Relaxed structures from a DFT study of Pd on Al's site in Al7BN8 (Cm)

They can include metastable forms and reference structures, such as a clean host or a free molecule. Learned potentials proposed many of the starting structures, and made any amorphous part.

A periodic cell (Al104B15N120Pd, charge -3), relaxed in r2SCAN with forces of up to 0.11 eV/Å left:
240
Lattice="9.7746 -9.1373 5.2844 -9.7746 -9.1373 -5.2844 4.8652 -9.1373 -10.5552" pbc="T T T"
Al -0.007 -16.769 -13.179
Al 0.065 -22.845 -13.138
Al 0.063 -19.778 -13.146
N -1.84 -19.718 -13.071
Al -4.798 -16.729 -13.123
Al 0.027 -13.702 -13.142
N -1.815 -17.002 -12.713
N 0.818 -21.315 -12.293
N 0.665 -18.278 -12.276
N -4.243 -15.206 -12.251
Al -2.388 -15.23 -12.348
N 0.813 -15.234 -12.305
B -2.43 -18.26 -12.187
N 2.975 -21.293 -10.686
N 2.975 -15.228 -10.679
N 3.111 -24.291 -10.579
N -1.923 -18.327 -10.561
Al -0.03 -18.273 -10.571
Al -4.887 -15.215 -10.551
Al 0.093 -15.229 -10.562
Al -0.015 -12.175 -10.563
N -1.911 -12.149 -10.648
Al 0.123 -21.314 -10.536
N 3.13 -18.262 -10.539
N -1.773 -15.192 -10.539
N 3.138 -12.194 -10.547
Al 2.49 -19.754 -9.653
Al 2.477 -16.776 -9.658
Al -2.391 -16.704 -9.663
Al -2.399 -13.718 -9.653
Al 2.485 -13.674 -9.659
Al 2.497 -10.697 -9.665
N 5.049 -25.934 -9.627
Al 2.497 -22.855 -9.648
N 5.474 -22.797 -9.63
N 0.612 -19.767 -9.635
N 5.484 -19.808 -9.631
N 0.598 -16.771 -9.647
N -4.277 -16.72 -9.629
N 5.494 -16.72 -9.637
N -4.279 -13.711 -9.628
N 0.606 -13.681 -9.649
N 5.496 -13.734 -9.637
N 0.619 -10.686 -9.642
N 5.495 -10.639 -9.637
Al 4.961 -22.849 -7.855
Al 0.07 -19.81 -7.861
Al 4.956 -19.777 -7.852
Al 9.83 -19.809 -7.857
Al 4.955 -16.755 -7.859
Al 0.062 -16.734 -7.872
Al 9.84 -16.738 -7.856
Al -4.812 -13.677 -7.856
Al 0.067 -13.708 -7.872
Al 4.957 -13.688 -7.861
Al 4.972 -10.656 -7.859
Al 0.085 -10.638 -7.868
N 3.037 -22.957 -7.797
N 7.921 -19.876 -7.793
N 3.033 -19.663 -7.803
N 3.034 -16.871 -7.814
N -1.853 -16.614 -7.798
N 7.922 -16.615 -7.801
N -1.85 -13.819 -7.797
N 7.921 -13.838 -7.796
N 3.038 -13.578 -7.816
N -6.739 -10.787 -7.823
N 3.045 -10.773 -7.813
Al -4.824 -10.647 -7.849
N -1.827 -10.53 -7.807
N 7.906 -22.591 -7.724
N 3.02 -7.456 -7.713
N 0.661 -21.314 -6.99
Al 2.505 -21.32 -6.983
N 5.694 -21.295 -7.002
B 7.349 -21.306 -6.987
N 10.426 -21.319 -6.993
N 0.815 -18.269 -7.024
B 2.453 -18.275 -7.005
N 5.547 -18.259 -6.99
Al 7.395 -18.255 -6.968
N 10.578 -18.275 -7.028
N -4.064 -15.218 -7.016
B -2.431 -15.22 -7.001
N 0.653 -15.222 -7.007
Al 2.496 -15.224 -7.003
N 5.711 -15.224 -7.016
B 7.354 -15.223 -7
N 10.424 -15.223 -7.005
B -7.308 -12.162 -6.997
N -4.224 -12.166 -6.995
Al -2.384 -12.165 -6.989
N 0.827 -12.175 -7.028
B 2.462 -12.161 -7.014
N 5.544 -12.184 -6.993
Al 7.389 -12.186 -6.979
N -4.02 -9.131 -7.026
B -2.406 -9.133 -7.005
N 0.68 -9.14 -6.993
Al 2.519 -9.124 -6.969
N 5.69 -9.149 -6.975
N 12.721 -18.327 -5.455
N 2.982 -18.27 -5.418
N -1.908 -15.222 -5.402
N 7.898 -15.231 -5.398
N -6.793 -12.185 -5.406
N 2.987 -12.167 -5.433
N -1.856 -9.144 -5.413
N 2.985 -6.078 -5.365
N 3.138 -21.31 -5.256
Al 5.017 -21.302 -5.251
Al 0.125 -18.271 -5.264
Al 4.886 -18.261 -5.273
Al -0.008 -15.222 -5.288
N 3.139 -15.224 -5.285
Al 5.02 -15.226 -5.257
Al 9.82 -15.241 -5.262
Al -4.898 -12.157 -5.278
N -1.738 -12.175 -5.269
Al 0.132 -12.173 -5.271
Al 4.889 -12.191 -5.277
N -6.562 -9.199 -5.318
Al -4.756 -9.132 -5.259
Al 0.024 -9.135 -5.282
Al 0.144 -6.086 -5.251
N 8.052 -18.255 -5.247
Al 9.952 -18.25 -5.245
N 8.019 -12.193 -5.243
N 3.138 -9.138 -5.231
Al 5.017 -9.141 -5.235
N 0.615 -19.817 -4.37
Al 2.498 -19.821 -4.365
Al 7.39 -19.739 -4.357
Al -2.387 -16.782 -4.367
N 5.521 -16.768 -4.361
Al 7.405 -16.772 -4.356
N 0.609 -16.721 -4.377
Al 2.495 -16.715 -4.383
N 10.486 -16.72 -4.352
Al 12.493 -16.708 -4.361
N -4.272 -13.671 -4.368
Al -2.391 -13.656 -4.377
N 0.61 -13.723 -4.383
Al 2.492 -13.715 -4.421
N 5.519 -13.687 -4.359
Al 7.398 -13.689 -4.359
N -4.231 -10.692 -4.358
Al -2.37 -10.68 -4.374
Al -7.255 -10.552 -4.364
N 0.631 -10.637 -4.357
Al 2.509 -10.631 -4.355
N -4.176 -7.625 -4.37
Al -2.349 -7.592 -4.374
N 0.633 -7.638 -4.353
Al 2.513 -7.637 -4.354
N 0.628 -4.535 -4.352
Al 2.507 -4.525 -4.357
N 5.502 -19.753 -4.349
N 10.385 -13.717 -4.346
N 5.482 -10.703 -4.333
Al 7.368 -10.725 -4.32
Pd -7.067 -7.14 -4.092
Al 0.079 -16.753 -2.583
Al 9.905 -16.755 -2.592
Al 4.967 -16.736 -2.573
N 3.056 -16.632 -2.585
N 3.049 -13.752 -2.638
Al 0.073 -13.684 -2.594
Al 4.958 -13.733 -2.572
Al 9.852 -13.693 -2.569
Al 0.088 -10.669 -2.579
Al 4.952 -10.661 -2.557
Al 0.089 -7.598 -2.577
Al 4.968 -7.619 -2.573
Al 0.078 -4.576 -2.58
N -1.843 -16.872 -2.536
N 7.973 -16.868 -2.524
N -1.843 -13.557 -2.546
N 7.936 -13.583 -2.511
N -1.821 -10.772 -2.53
N 7.925 -10.8 -2.491
N 3.04 -10.526 -2.503
N 3.053 -7.733 -2.508
N -1.813 -7.487 -2.521
N -1.834 -4.698 -2.529
N 3.051 -4.442 -2.518
N 0.807 -15.211 -1.777
B 2.459 -15.155 -1.778
N 0.667 -18.269 -1.736
Al 2.516 -18.232 -1.672
Al -2.373 -15.211 -1.721
N 5.567 -15.238 -1.702
Al 7.399 -15.238 -1.69
N 10.598 -15.215 -1.717
B 12.232 -15.245 -1.7
B -2.419 -12.169 -1.726
N 0.668 -12.179 -1.719
Al 2.512 -12.197 -1.685
N 5.71 -12.192 -1.721
B 7.343 -12.195 -1.698
Al -2.377 -9.128 -1.714
N 0.835 -9.131 -1.733
B 2.465 -9.14 -1.71
N 5.547 -9.137 -1.712
Al 7.388 -9.135 -1.704
B -2.433 -6.095 -1.732
N 0.675 -6.085 -1.713
Al 2.514 -6.082 -1.701
Al -2.375 -3.051 -1.716
N 0.829 -3.043 -1.743
N 3.021 -14.974 -0.418
N 7.874 -12.194 -0.111
N 2.99 -9.129 -0.114
Al 4.815 -15.278 0.037
Al 0.163 -15.231 0.023
N 8.054 -15.225 0.03
Al 0.014 -12.181 0.002
Al 4.992 -12.208 0.035
Al 9.771 -12.184 0.01
Al 0.138 -9.132 0.021
Al 4.887 -9.143 0.007
N 8.021 -9.137 0.022
Al 0.004 -6.087 0
N 3.146 -6.088 0.026
Al 5.022 -6.084 0.025
Al 0.156 -3.04 0.022
N 3.127 -12.172 0.051
Al 2.511 -13.756 0.947
Al 7.367 -13.755 0.917
N 5.499 -13.744 0.928
Al 2.501 -10.693 0.927
N 5.506 -10.643 0.916
Al 7.384 -10.639 0.909
Al 2.509 -7.578 0.914
N 5.504 -7.638 0.916
Al 2.512 -4.586 0.91
N 7.937 -10.551 2.738
Al 9.859 -10.642 2.698
B 7.346 -9.155 3.564
Al 9.775 -9.154 5.265

A periodic cell (Al104B15N120Pd, charge -2, atomic moments summing to 0.8 μB), relaxed in r2SCAN:
240
Lattice="9.7746 -9.1373 5.2844 -9.7746 -9.1373 -5.2844 4.8652 -9.1373 -10.5552" pbc="T T T"
Al 0.057 -22.851 -13.14
Al 0.057 -19.791 -13.14
N -1.846 -19.715 -13.068
Al 0.024 -16.793 -13.123
Al -4.808 -16.736 -13.128
Al 0.035 -13.7 -13.141
N -1.819 -17.004 -12.746
N 0.812 -21.324 -12.291
N 0.663 -18.298 -12.259
N -4.25 -15.216 -12.257
Al -2.402 -15.25 -12.319
N 0.801 -15.236 -12.297
B -2.428 -18.274 -12.191
N 2.969 -21.309 -10.684
N 2.965 -15.229 -10.681
N -1.917 -12.166 -10.664
N 3.115 -24.335 -10.558
N -1.925 -18.328 -10.57
Al -0.031 -18.286 -10.552
Al -4.897 -15.223 -10.554
Al -0.019 -12.178 -10.561
Al 0.118 -21.321 -10.535
N 3.125 -18.269 -10.536
N -1.779 -15.207 -10.533
Al 0.089 -15.23 -10.547
N 3.131 -12.185 -10.542
Al 2.492 -22.869 -9.65
Al 2.473 -16.781 -9.655
Al -2.4 -16.714 -9.652
Al -2.407 -13.727 -9.65
Al 2.481 -13.671 -9.657
Al 2.499 -10.686 -9.659
N 5.295 -25.893 -9.623
N 5.471 -22.801 -9.637
N 0.609 -19.778 -9.629
Al 2.487 -19.763 -9.65
N 5.481 -19.815 -9.638
N 0.593 -16.777 -9.643
N -4.285 -16.725 -9.632
N 5.485 -16.723 -9.641
N -4.288 -13.72 -9.633
N 0.6 -13.681 -9.646
N 5.485 -13.732 -9.641
N 0.615 -10.685 -9.642
N 5.489 -10.632 -9.633
Al 4.953 -22.857 -7.859
Al 0.063 -19.816 -7.856
Al 4.949 -19.786 -7.859
Al 9.829 -19.809 -7.855
Al 4.946 -16.762 -7.863
Al 0.057 -16.738 -7.866
Al 9.834 -16.742 -7.856
Al -4.822 -13.683 -7.858
Al 0.06 -13.71 -7.869
Al 4.948 -13.692 -7.865
Al -4.836 -10.654 -7.854
Al 4.965 -10.66 -7.857
Al 0.071 -10.642 -7.868
N 3.029 -22.967 -7.801
N 7.907 -22.649 -7.758
N 7.917 -19.9 -7.798
N 3.029 -19.673 -7.804
N 3.027 -16.876 -7.813
N -1.859 -16.619 -7.795
N 7.915 -16.626 -7.803
N -1.858 -13.822 -7.798
N 7.913 -13.843 -7.799
N 3.03 -13.578 -7.815
N -6.749 -10.795 -7.833
N 3.036 -10.777 -7.809
N -1.842 -10.532 -7.808
N 3.02 -7.475 -7.765
N 0.653 -21.322 -6.988
Al 2.495 -21.326 -6.987
N 5.693 -21.31 -7.009
B 7.34 -21.324 -6.996
N 10.421 -21.321 -6.993
N 0.809 -18.275 -7.023
B 2.446 -18.279 -7.005
N 5.538 -18.271 -6.998
Al 7.383 -18.269 -6.977
N 10.583 -18.275 -7.017
N -4.072 -15.222 -7.018
B -2.44 -15.224 -7
N 0.647 -15.224 -7.007
Al 2.489 -15.226 -7.004
N 5.703 -15.23 -7.023
B 7.34 -15.228 -7.005
N 10.42 -15.228 -7
B -7.319 -12.17 -7.003
N -4.236 -12.17 -6.995
Al -2.395 -12.169 -6.987
N 0.817 -12.176 -7.028
B 2.453 -12.165 -7.014
N 5.537 -12.187 -6.997
Al 7.382 -12.191 -6.98
N -4.037 -9.13 -7.027
B -2.429 -9.132 -7.006
N 0.659 -9.139 -6.991
Al 2.501 -9.131 -6.978
N 5.689 -9.149 -6.98
N 2.972 -18.276 -5.419
N 12.748 -18.284 -5.416
N -1.915 -15.223 -5.402
N 7.875 -15.234 -5.402
N -6.802 -12.195 -5.407
N 2.976 -12.168 -5.431
N -1.893 -9.132 -5.402
N 2.974 -6.087 -5.386
N 3.129 -21.321 -5.263
Al 5.007 -21.313 -5.256
Al 0.119 -18.275 -5.263
Al 4.875 -18.271 -5.281
N 8.029 -18.268 -5.253
Al 9.915 -18.267 -5.251
Al -0.015 -15.223 -5.289
N 3.131 -15.225 -5.286
Al 5.01 -15.23 -5.266
Al 9.783 -15.232 -5.272
Al -4.907 -12.161 -5.277
N -1.749 -12.176 -5.266
Al 0.123 -12.173 -5.272
Al 4.877 -12.188 -5.284
N -6.565 -9.238 -5.34
Al -4.772 -9.143 -5.263
Al -0.003 -9.132 -5.278
Al 0.125 -6.09 -5.254
N 8.014 -12.195 -5.245
N 3.127 -9.135 -5.245
Al 5.006 -9.142 -5.242
N 0.605 -19.822 -4.367
Al 2.488 -19.831 -4.372
N 5.491 -19.763 -4.354
Al 7.375 -19.755 -4.361
Al -2.393 -16.781 -4.368
N 5.506 -16.775 -4.37
Al 7.387 -16.78 -4.364
N 0.603 -16.722 -4.379
Al 2.488 -16.718 -4.389
N 10.419 -16.724 -4.354
Al 12.334 -16.709 -4.362
N -4.278 -13.674 -4.367
Al -2.398 -13.661 -4.375
N 0.603 -13.722 -4.384
Al 2.484 -13.718 -4.421
N 5.507 -13.686 -4.371
Al 7.385 -13.689 -4.364
N -4.241 -10.691 -4.352
Al -2.383 -10.686 -4.37
Al -7.261 -10.572 -4.367
N 0.615 -10.633 -4.361
Al 2.495 -10.628 -4.364
N -4.266 -7.593 -4.357
Al -2.397 -7.583 -4.368
N 0.615 -7.637 -4.354
Al 2.496 -7.641 -4.362
N 0.612 -4.542 -4.355
Al 2.494 -4.533 -4.364
N 10.38 -13.728 -4.348
N 5.476 -10.701 -4.34
Al 7.362 -10.727 -4.324
Pd -7.123 -7.239 -4.139
Al 0.08 -16.754 -2.588
Al 9.866 -16.76 -2.581
Al 4.955 -16.742 -2.587
N 3.048 -16.629 -2.585
N 3.043 -13.762 -2.631
Al 0.068 -13.684 -2.598
Al 4.952 -13.721 -2.593
Al 9.842 -13.696 -2.572
Al 0.08 -10.671 -2.581
Al 4.945 -10.656 -2.565
Al 0.071 -7.6 -2.58
Al 4.957 -7.621 -2.575
Al 0.069 -4.576 -2.579
N -1.844 -16.873 -2.532
N 7.947 -16.872 -2.525
N -1.848 -13.568 -2.538
N 7.927 -13.583 -2.515
N -1.83 -10.782 -2.528
N 7.918 -10.802 -2.492
N 3.031 -10.526 -2.514
N 3.041 -7.736 -2.517
N -1.841 -7.491 -2.524
N -1.847 -4.696 -2.527
N 3.039 -4.45 -2.524
N 0.806 -15.209 -1.78
B 2.462 -15.158 -1.788
N 0.665 -18.264 -1.732
Al 2.513 -18.244 -1.688
Al -2.376 -15.221 -1.716
N 5.562 -15.232 -1.733
Al 7.394 -15.234 -1.702
N 10.588 -15.224 -1.723
B 12.222 -15.239 -1.711
B -2.425 -12.18 -1.725
N 0.663 -12.181 -1.723
Al 2.504 -12.192 -1.7
N 5.701 -12.19 -1.728
B 7.335 -12.188 -1.702
Al -2.376 -9.142 -1.708
N 0.823 -9.133 -1.739
B 2.455 -9.138 -1.719
N 5.539 -9.138 -1.713
Al 7.38 -9.138 -1.7
B -2.44 -6.093 -1.726
N 0.659 -6.089 -1.717
Al 2.501 -6.088 -1.704
Al -2.379 -3.044 -1.711
N 0.82 -3.044 -1.743
N 3.015 -15.008 -0.4
N 7.863 -12.192 -0.109
N 2.982 -9.134 -0.12
Al 0.035 -18.261 -0.002
Al 0.154 -15.22 0.008
Al 4.843 -15.24 -0.022
N 8.025 -15.229 0.03
Al 0.006 -12.182 -0.004
N 3.125 -12.175 0.036
Al 4.992 -12.197 0.03
Al 9.761 -12.187 0.01
Al 0.134 -9.135 0.019
Al 4.881 -9.141 0.005
N 8.016 -9.137 0.025
Al -0.003 -6.088 -0.002
N 3.138 -6.095 0.021
Al 5.013 -6.086 0.024
Al 0.149 -3.034 0.021
Al 2.497 -13.739 0.918
N 5.489 -13.743 0.921
Al 7.364 -13.746 0.918
Al 2.497 -10.696 0.918
N 5.502 -10.64 0.919
Al 7.382 -10.633 0.915
Al 2.501 -7.583 0.91
N 5.499 -7.639 0.917
Al 2.502 -4.595 0.906
Al 9.856 -10.638 2.704
N 7.934 -10.538 2.752
B 7.354 -9.138 3.566

A periodic cell (Al104B15N120Pd, atomic moments summing to 0.8 μB), relaxed in r2SCAN with forces of up to 0.12 eV/Å left:
240
Lattice="9.7746 -9.1373 5.2844 -9.7746 -9.1373 -5.2844 4.8652 -9.1373 -10.5552" pbc="T T T"
Al 0.06 -22.858 -13.134
Al 0.058 -19.802 -13.124
Al 0.059 -16.794 -13.066
Al -4.8 -16.747 -13.106
Al 0.053 -13.704 -13.141
N -1.851 -19.702 -13.049
N -1.848 -17.006 -12.808
N 0.813 -21.33 -12.284
N -4.239 -15.225 -12.255
N 0.799 -15.232 -12.282
B -2.438 -18.306 -12.181
N 0.659 -18.306 -12.242
Al -2.405 -15.242 -12.233
N 2.972 -21.322 -10.676
N 2.964 -15.227 -10.677
N -1.913 -12.184 -10.681
N -1.917 -18.314 -10.591
Al 4.866 -15.222 -10.551
Al -0.012 -12.18 -10.56
N 3.146 -24.365 -10.537
Al 0.122 -21.328 -10.527
Al -0.018 -18.294 -10.526
N 3.13 -18.273 -10.527
Al -4.902 -15.228 -10.543
N -1.762 -15.227 -10.508
Al 0.113 -15.229 -10.52
N 3.13 -12.175 -10.534
N 5.501 -25.859 -9.606
Al 2.498 -22.879 -9.642
N 5.49 -22.8 -9.636
N 0.614 -19.787 -9.621
Al 2.491 -19.769 -9.639
N 5.489 -19.818 -9.635
N 0.602 -16.781 -9.631
Al 2.482 -16.784 -9.643
N -4.282 -16.726 -9.626
Al -2.4 -16.725 -9.621
N 5.487 -16.72 -9.636
N -4.282 -13.727 -9.631
Al -2.402 -13.732 -9.634
N 0.603 -13.676 -9.637
Al 2.485 -13.665 -9.648
N 5.486 -13.724 -9.634
N 0.612 -10.682 -9.642
Al 2.498 -10.681 -9.646
N 5.49 -10.618 -9.619
Al 4.957 -22.86 -7.856
Al 4.954 -19.788 -7.856
Al 9.836 -19.809 -7.85
Al 4.951 -16.764 -7.859
Al 0.065 -16.74 -7.853
Al -4.821 -13.686 -7.853
Al 0.066 -13.711 -7.859
Al 4.949 -13.694 -7.856
Al -4.822 -10.664 -7.86
Al 0.072 -10.64 -7.864
N 3.038 -22.97 -7.794
N 7.915 -22.739 -7.805
N 7.918 -19.928 -7.797
Al 0.07 -19.816 -7.848
N 3.038 -19.676 -7.797
N 3.033 -16.879 -7.803
Al 9.839 -16.741 -7.85
N -1.852 -16.623 -7.783
N 7.921 -16.632 -7.798
N -1.852 -13.823 -7.793
N 7.918 -13.842 -7.793
N 3.032 -13.574 -7.808
N -6.739 -10.781 -7.808
N 3.033 -10.779 -7.8
Al 4.952 -10.673 -7.841
N -1.846 -10.529 -7.804
N 3.045 -7.49 -7.794
N 0.657 -21.327 -6.984
Al 2.498 -21.322 -6.978
N 5.703 -21.322 -7.011
B 7.329 -21.322 -6.993
N 10.419 -21.327 -6.994
N 0.817 -18.276 -7.014
B 2.449 -18.278 -6.999
N 5.541 -18.275 -6.996
Al 7.381 -18.277 -6.98
N 10.592 -18.274 -7.006
N -4.069 -15.222 -7.013
B -2.438 -15.224 -6.991
N 0.653 -15.225 -7.001
Al 2.494 -15.225 -6.998
N 5.705 -15.231 -7.019
B 7.336 -15.234 -6.996
N 10.428 -15.23 -6.987
B -7.318 -12.166 -6.998
N -4.234 -12.172 -6.992
Al -2.393 -12.172 -6.983
N 0.815 -12.174 -7.022
B 2.447 -12.172 -7.007
N 5.54 -12.189 -6.988
Al 7.381 -12.202 -6.965
N 5.691 -9.157 -6.973
N -4.056 -9.124 -7.03
B -2.435 -9.128 -7.011
N 0.652 -9.133 -6.986
Al 2.496 -9.134 -6.978
N 2.979 -18.277 -5.408
N 12.773 -18.26 -5.387
N -1.911 -15.222 -5.397
N 7.869 -15.236 -5.397
N -6.794 -12.177 -5.394
N 2.974 -12.167 -5.418
N -1.933 -9.117 -5.394
N 2.973 -6.087 -5.391
N 3.134 -21.32 -5.252
Al 5.01 -21.319 -5.251
Al 0.125 -18.273 -5.258
Al 4.879 -18.274 -5.281
N 8.023 -18.277 -5.255
Al 9.899 -18.272 -5.251
Al -0.012 -15.222 -5.286
N 3.134 -15.221 -5.277
Al 5.012 -15.227 -5.266
Al 9.768 -15.231 -5.271
Al -4.896 -12.171 -5.274
N -1.753 -12.173 -5.26
Al 0.122 -12.171 -5.266
Al 4.873 -12.183 -5.277
N -6.578 -9.236 -5.331
Al -4.738 -9.152 -5.272
Al -9.725 -9.114 -5.273
Al -0.021 -9.124 -5.274
Al 0.114 -6.09 -5.252
N 8.019 -12.196 -5.238
N 3.123 -9.13 -5.248
Al 4.998 -9.141 -5.229
N 0.61 -19.819 -4.354
Al 2.492 -19.828 -4.368
N 5.495 -19.769 -4.354
Al 7.375 -19.763 -4.364
Al -2.39 -16.78 -4.368
N 5.502 -16.775 -4.371
Al 7.381 -16.786 -4.368
N 0.61 -16.721 -4.373
Al 2.491 -16.714 -4.394
Al 12.274 -16.713 -4.357
N -4.275 -13.673 -4.36
Al -2.394 -13.665 -4.371
N 0.605 -13.72 -4.378
Al 2.485 -13.72 -4.411
N 5.507 -13.681 -4.371
Al 7.384 -13.688 -4.36
Al -2.386 -10.69 -4.359
N 0.604 -10.624 -4.362
Al 2.487 -10.623 -4.367
Al -2.428 -7.568 -4.357
N 0.604 -7.633 -4.353
Al 2.487 -7.64 -4.359
N 0.606 -4.544 -4.352
Al 2.49 -4.532 -4.359
N 10.391 -16.726 -4.35
N 10.39 -13.739 -4.347
N -4.258 -10.683 -4.346
N 5.486 -10.696 -4.341
Al 7.369 -10.723 -4.324
Al -7.273 -10.609 -4.334
N -4.383 -7.563 -4.341
Pd -7.055 -7.417 -4.228
Al 9.849 -16.76 -2.573
Al 0.073 -16.75 -2.593
Al 4.955 -16.733 -2.599
N 3.044 -16.612 -2.569
N 3.043 -13.777 -2.597
Al 0.065 -13.675 -2.6
Al 4.959 -13.703 -2.603
Al 9.848 -13.697 -2.571
Al 0.076 -10.662 -2.581
Al 4.949 -10.645 -2.568
Al 0.062 -7.596 -2.579
Al 4.953 -7.62 -2.567
Al 0.071 -4.573 -2.573
N -1.842 -16.874 -2.526
N 7.933 -16.873 -2.523
N -1.847 -13.573 -2.527
N 7.931 -13.58 -2.512
N -1.837 -10.785 -2.52
N 7.925 -10.794 -2.493
N 3.035 -10.517 -2.523
N 3.035 -7.73 -2.516
N -1.866 -7.489 -2.524
N -1.85 -4.693 -2.521
N 3.037 -4.438 -2.516
N 0.812 -15.206 -1.78
B 2.458 -15.164 -1.805
N 0.664 -18.253 -1.718
Al 2.5 -18.238 -1.722
Al -2.37 -15.226 -1.705
N 5.559 -15.22 -1.748
Al 7.395 -15.227 -1.71
N 10.594 -15.229 -1.722
B 12.228 -15.227 -1.706
B -2.425 -12.185 -1.717
N 0.663 -12.174 -1.722
Al 2.502 -12.167 -1.719
N 5.709 -12.181 -1.733
B 7.341 -12.182 -1.706
Al -2.372 -9.149 -1.694
N 0.82 -9.126 -1.736
B 2.453 -9.127 -1.718
N 5.543 -9.134 -1.708
Al 7.384 -9.137 -1.69
B -2.434 -6.088 -1.713
N 0.655 -6.088 -1.714
Al 2.498 -6.083 -1.699
Al -2.378 -3.041 -1.702
N 0.823 -3.036 -1.732
N 2.991 -15.068 -0.356
Al 4.878 -15.187 -0.055
N 7.866 -12.183 -0.108
N 2.984 -9.128 -0.12
Al 0.168 -15.201 -0.003
N 8.001 -15.231 0.031
Al 0.004 -12.173 -0.006
N 3.143 -12.16 0.01
Al 5.017 -12.174 0.022
Al 9.767 -12.182 0.014
Al 0.14 -9.132 0.024
Al 4.884 -9.133 0.009
N 8.023 -9.136 0.032
N 3.139 -6.087 0.025
Al 5.016 -6.085 0.029
Al 0.144 -3.031 0.028
Al 2.497 -13.657 0.89
N 5.496 -13.728 0.917
Al 7.379 -13.732 0.92
Al 2.503 -10.682 0.913
N 5.505 -10.63 0.926
Al 7.386 -10.624 0.924
Al 2.503 -7.577 0.915
N 5.503 -7.635 0.925
Al 2.502 -4.596 0.918
Al 9.854 -10.636 2.712
N 7.937 -10.53 2.766
B 7.361 -9.13 3.566
